Computed values

Task: estimate the r2SCAN result for TlCd3O4 in Pmn21.
Answer: mean Bader charge (Tl) 1.19 e, mean Bader charge (Cd) 1.17 e and mean Bader charge (O) -1.18 e

Q: What does r2SCAN+rVV10 give for SrGeAs$_2$ in C2/c?
A: The mean Bader charge (Sr) is 1.46 e, the mean Bader charge (Ge) is 0.48 e and the mean Bader charge (As) is -0.97 e.

Q: What does r2SCAN give for RhPtP in Pcca?
A: The mean Bader charge (Rh) is -0.01 e, the mean Bader charge (Pt) is -0.18 e and the mean Bader charge (P) is 0.20 e.

Task: estimate the r2SCAN result for W8Mn in I4/mmm.
Answer: mean Bader charge (W) -0.03 e and mean Bader charge (Mn) 0.25 e

Task: estimate the r2SCAN result for Y$_2$AuO$_2$ in I4/mmm.
Answer: mean Bader charge (Y) 2.08 e, mean Bader charge (Au) -1.33 e and mean Bader charge (O) -1.42 e

Task: estimate the r2SCAN result for TiGe$_2$O$_6$ in C2/c.
Answer: mean Bader charge (Ti) 2.39 e, mean Bader charge (Ge) 2.55 e and mean Bader charge (O) -1.25 e

Q: What does r2SCAN give for Ti$_8$Sn$_2$C$_3$N$_3$ in P$\bar{3}$m1?
A: The mean Bader charge (Ti) is 1.63 e, the mean Bader charge (Sn) is -0.88 e, the mean Bader charge (C) is -1.90 e and the mean Bader charge (N) is -1.87 e.

Task: estimate the r2SCAN+rVV10 result for Ba3CaPt2 in C2/m.
Answer: mean Bader charge (Ba) 0.92 e, mean Bader charge (Ca) 0.97 e and mean Bader charge (Pt) -1.87 e

Q: What does r2SCAN+rVV10 give for Ga$_3$HfCl$_7$ in Cm?
A: The mean Bader charge (Ga) is 0.76 e, the mean Bader charge (Hf) is 2.48 e and the mean Bader charge (Cl) is -0.68 e.

Task: estimate the r2SCAN result for Ba$_2$Mg$_4$AgSn$_3$ in P$\bar{4}$m2.
Answer: mean Bader charge (Ba) 1.24 e, mean Bader charge (Mg) 1.43 e, mean Bader charge (Ag) -1.12 e and mean Bader charge (Sn) -2.36 e

Task: estimate the r2SCAN result for Li2BaPH in Cmcm.
Answer: mean Bader charge (Li) 0.86 e, mean Bader charge (Ba) 1.31 e, mean Bader charge (P) -2.23 e and mean Bader charge (H) -0.79 e

Q: What does r2SCAN give for Cu$_2$Au$_3$Ga$_2$ in C2/m?
A: The mean Bader charge (Cu) is 0.11 e, the mean Bader charge (Au) is -0.41 e and the mean Bader charge (Ga) is 0.51 e.

Q: What does r2SCAN give for orthorhombic CsRb₂RuF₆ in No. 59?
A: The mean Bader charge (Cs) is 0.93 e, the mean Bader charge (Rb) is 0.91 e, the mean Bader charge (Ru) is 1.77 e and the mean Bader charge (F) is -0.75 e.

Q: What does r2SCAN give for Ta$_4$Fe$_2$N in Fd$\bar{3}$m?
A: The mean Bader charge (Ta) is 0.81 e, the mean Bader charge (Fe) is -0.67 e and the mean Bader charge (N) is -1.88 e.

Task: estimate the r2SCAN+rVV10 result for BaTe$_3$ in Pmm2.
Answer: mean Bader charge (Ba) 1.44 e and mean Bader charge (Te) -0.48 e

Q: What does r2SCAN give for AcBeH$_5$ in R$\bar{3}$c?
A: The mean Bader charge (Ac) is 2.07 e, the mean Bader charge (Be) is 1.63 e and the mean Bader charge (H) is -0.74 e.

Task: estimate the r2SCAN+rVV10 result for K$_2$PuSnTe$_4$ in P2/m.
Answer: mean Bader charge (K) 0.79 e, mean Bader charge (Pu) 1.60 e, mean Bader charge (Sn) 0.83 e and mean Bader charge (Te) -1.00 e

Q: What does r2SCAN+rVV10 give for Rb4PbP2Se8 in Ibam?
A: The mean Bader charge (Rb) is 0.81 e, the mean Bader charge (Pb) is 1.05 e, the mean Bader charge (P) is 0.53 e and the mean Bader charge (Se) is -0.67 e.

Task: estimate the r2SCAN result for Ti$_5$Mn$_4$Ga in P4/mmm.
Answer: mean Bader charge (Ti) 1.13 e, mean Bader charge (Mn) -1.14 e and mean Bader charge (Ga) -1.06 e

Task: estimate the r2SCAN result for Ca2AlGe2 in C2/m.
Answer: mean Bader charge (Ca) 1.35 e, mean Bader charge (Al) 1.32 e and mean Bader charge (Ge) -2.00 e

Task: estimate the r2SCAN+rVV10 result for Rb$_2$ZnBr$_4$ in Pnma.
Answer: mean Bader charge (Rb) 0.86 e, mean Bader charge (Zn) 1.00 e and mean Bader charge (Br) -0.68 e

Q: What does r2SCAN give for V$_3$Co$_7$ in C2/m?
A: The mean Bader charge (V) is 1.06 e and the mean Bader charge (Co) is -0.45 e.

Q: What does r2SCAN give for Mg$_2$PN$_3$ in Cmc2$_1$?
A: The mean Bader charge (Mg) is 1.71 e, the mean Bader charge (P) is 3.56 e and the mean Bader charge (N) is -2.33 e.

Q: What does r2SCAN give for La$_5$CoIn in P4/mmm?
A: The mean Bader charge (La) is 0.72 e, the mean Bader charge (Co) is -1.74 e and the mean Bader charge (In) is -1.85 e.

Q: What does r2SCAN give for MgB$_2$O$_4$ in Pbcn?
A: The mean Bader charge (Mg) is 1.78 e, the mean Bader charge (B) is 2.43 e and the mean Bader charge (O) is -1.66 e.

Task: estimate the r2SCAN result for Pd$_4$BiSb in C2/m.
Answer: mean Bader charge (Pd) -0.26 e, mean Bader charge (Bi) 0.54 e and mean Bader charge (Sb) 0.50 e

Task: estimate the r2SCAN result for Nb4MoMn5 in P4/mmm.
Answer: mean Bader charge (Nb) 0.66 e, mean Bader charge (Mo) -0.09 e and mean Bader charge (Mn) -0.51 e

Task: estimate the r2SCAN result for La2CrC2 in P42/mnm.
Answer: mean Bader charge (La) 1.18 e, mean Bader charge (Cr) 0.94 e and mean Bader charge (C) -1.65 e

Task: estimate the r2SCAN+rVV10 result for C$_{12}$H$_{11}$Cl$_2$MnN$_5$O in Cc.
Answer: mean Bader charge (Mn) 1.45 e, mean Bader charge (C) 0.44 e, mean Bader charge (O) -1.24 e, mean Bader charge (N) -1.12 e, mean Bader charge (H) 0.14 e and mean Bader charge (Cl) -0.74 e

Q: What does r2SCAN+rVV10 give for LaAgSn2Se4 in P2/m?
A: The mean Bader charge (Ag) is 0.37 e, the mean Bader charge (La) is 1.80 e, the mean Bader charge (Sn) is 0.95 e and the mean Bader charge (Se) is -1.02 e.

Q: What does r2SCAN+U give for Ba$_3$HfV$_2$O$_9$ in C2?
A: The mean Bader charge (Ba) is 1.58 e, the mean Bader charge (Hf) is 2.64 e, the mean Bader charge (V) is 2.19 e and the mean Bader charge (O) is -1.31 e.

Q: What does r2SCAN give for SrPd$_2$CuGa$_4$ in R$\bar{3}$m?
A: The mean Bader charge (Sr) is 1.37 e, the mean Bader charge (Pd) is -0.87 e, the mean Bader charge (Cu) is -0.06 e and the mean Bader charge (Ga) is 0.11 e.